Computed values

Q: What does MACE-MPA-0 (machine-learned potential) give for Eu2Zn7Al (#115) (uniaxially strained by +2% along [110])?
A: The strain energy per atom is 1.206 meV atom⁻¹ and the stress along the uniaxial loading direction (positive for tension) is 0.946 GPa.

Task: estimate the SevenNet-0 (machine-learned potential) result for Pt9LiAg2 (#164) (+1.6% (0001) biaxial strain).
Answer: strain energy per atom 5.338 meV atom⁻¹ and mean in-plane stress σ∥ (positive = tensile) 3.235 GPa

Q: What does PET-OMat-S (machine-learned potential) give for ordered Hf0.5Ti0.5Ir2Zn (#119) (+0.8% (001) biaxial strain)?
A: The strain energy per atom is 1.047 meV atom⁻¹ and the mean in-plane stress σ∥ (positive = tensile) is 1.456 GPa.

Q: What does SevenNet-0 (machine-learned potential) give for Ru5Rh (#12) (-2.4% (001) biaxial strain)?
A: The strain energy per atom is 10.60 meV atom⁻¹ and the mean in-plane stress σ∥ (positive = tensile) is -5.613 GPa.

Q: What does r²SCAN give for Hf2Ti2In (Pmmm) (-2% biaxial strain in the (001) plane) (remark: doubtful)?
A: The strain energy per atom is 9.581 meV atom⁻¹.

Q: What does PET-OMat-S (machine-learned potential) give for triiron aluminide (Fe3Al) (#225) (+1% (111) biaxial strain)?
A: The strain energy per atom is 2.481 meV atom⁻¹ and the mean in-plane stress σ∥ (positive = tensile) is 3.276 GPa.

Q: What does HSE06 give for Cu2Sb-type manganese aluminum germanide (uniaxially strained by -0.5% along [100]) (remark: doubtful)?
A: The strain energy per atom is 0.127 meV atom⁻¹ and the stress along the uniaxial loading direction (positive for tension) is -0.628 GPa.

Q: What does LDA give for Al5As4Sb (Imm2) (+3.6% biaxial strain in the (001) plane, other dimensions held)?
A: The strain energy per atom is 27.57 meV atom⁻¹ and the mean in-plane stress σ∥ (positive = tensile) is 4.886 GPa.

Q: What does r2SCAN+D4 give for 36H-silicon carbide (#156) (+4.5% uniaxial deformation along [0001], cell otherwise fixed)?
A: The strain energy per atom is 34.96 meV atom⁻¹ and the stress along the uniaxial loading direction (positive for tension) is 23.24 GPa.

Q: What does LDA give for hexagonal tungsten(VI) oxide (#191) (+1% (11-20) biaxial strain)?
A: The strain energy per atom is 4.893 meV atom⁻¹ and the mean in-plane stress σ∥ (positive = tensile) is 5.244 GPa.

Task: estimate the GGA-PBEsol result for Pb6S5Se (#12) (+1.6% uniaxial deformation along [100], cell otherwise fixed).
Answer: strain energy per atom 1.960 meV atom⁻¹ and stress along the uniaxial loading direction (positive for tension) 1.537 GPa

Q: What does SevenNet-0 (machine-learned potential) give for ordered Pb3Cd2Se2Te0.5S2.5 (#6) (-4.5% uniaxial deformation along [100], cell otherwise fixed)?
A: The strain energy per atom is 10.11 meV atom⁻¹ and the stress along the uniaxial loading direction (positive for tension) is -2.656 GPa.

Q: What does MACE-MPA-0 (machine-learned potential) give for V3SnO8 (#3) (+0.75% (100) biaxial strain)?
A: The strain energy per atom is 0.911 meV atom⁻¹ and the mean in-plane stress σ∥ (positive = tensile) is 1.801 GPa.

Q: What does SevenNet-l3i5 (machine-learned potential) give for IrIn2BiO8 (#65) (+1.6% (001) biaxial strain)?
A: The strain energy per atom is 4.985 meV atom⁻¹ and the mean in-plane stress σ∥ (positive = tensile) is 3.692 GPa.

Q: What does MACE-MPA-0 (machine-learned potential) give for ZrVN2 (P3m1) (-1% biaxial strain in the (0001) plane)?
A: The strain energy per atom is 2.330 meV atom⁻¹ and the mean in-plane stress σ∥ (positive = tensile) is -3.586 GPa.

Q: What does PET-OMAD-S (machine-learned potential) give for ordered Zr0.8Ti0.2Mg (#123) (+2% (001) biaxial strain)?
A: The strain energy per atom is 1.809 meV atom⁻¹ and the mean in-plane stress σ∥ (positive = tensile) is 0.747 GPa.

Q: What does r²SCAN give for CsAgS3 (C2/c) (+1% biaxial strain in the (001) plane)?
A: The strain energy per atom is 0.319 meV atom⁻¹ and the mean in-plane stress σ∥ (positive = tensile) is 0.223 GPa.

Q: What does GGA-PBEsol give for Pb3SnSeTe2S (#25) (-1.6% (001) biaxial strain)?
A: The strain energy per atom is 4.183 meV atom⁻¹ and the mean in-plane stress σ∥ (positive = tensile) is -1.486 GPa.

Q: What does PET-OMat-S (machine-learned potential) give for LiNbO3-type zinc metastannate (#161) (uniaxially strained by +2.4% along [1-100])?
A: The strain energy per atom is 4.204 meV atom⁻¹ and the stress along the uniaxial loading direction (positive for tension) is 4.782 GPa.

Task: estimate the GGA-PBEsol result for CaGa4O7 (#15) (uniaxially strained by +0.8% along [100]).
Answer: strain energy per atom 0.199 meV atom⁻¹ and stress along the uniaxial loading direction (positive for tension) 0.723 GPa

Task: estimate the rev-vdW-DF2 result for ZrTiSnS6 (#146) (biaxially strained by +2% in the (0001) plane, cell otherwise fixed).
Answer: strain energy per atom 7.449 meV atom⁻¹ and mean in-plane stress σ∥ (positive = tensile) 2.782 GPa

Q: What does SevenNet-l3i5 (machine-learned potential) give for stannite Cu2CdSnSe4 (I-42m) (-3% uniaxial strain along [100])?
A: The strain energy per atom is 1.995 meV atom⁻¹ and the stress along the uniaxial loading direction (positive for tension) is -0.791 GPa.

Task: estimate the PET-OMat-S (machine-learned potential) result for InAl5P3Sb3 (P3m1) (+0.8% biaxial strain in the (0001) plane).
Answer: strain energy per atom 1.162 meV atom⁻¹ and mean in-plane stress σ∥ (positive = tensile) 0.884 GPa

Q: What does rVV10 give for C3H5N9 (#2) (-1.5% (001) biaxial strain)?
A: The strain energy per atom is 0.771 meV atom⁻¹ and the mean in-plane stress σ∥ (positive = tensile) is -0.793 GPa.